{"compound": "tetragonal CaMg3Rh4", "space_group": "P4/mmm, #123", "method": "r²SCAN", "real part of the dielectric function at 633 nm": -5.3, "imaginary part of the dielectric function at 633 nm": 12}
{"compound": "tetragonal YSnBi2", "space_group": "P4/mmm, #123", "method": "r2SCAN+rVV10", "real part of the dielectric function at 633 nm": -8.3, "imaginary part of the dielectric function at 633 nm": 20}
{"compound": "Pd3AuSb", "space_group": "C2/c", "method": "r²SCAN", "real part of the dielectric function at 633 nm": -6.2, "imaginary part of the dielectric function at 633 nm": 17}
{"compound": "tetragonal La2Rh4ZnP3", "space_group": "P-4m2, #115", "method": "r²SCAN", "real part of the dielectric function at 633 nm": 2.9, "imaginary part of the dielectric function at 633 nm": 18}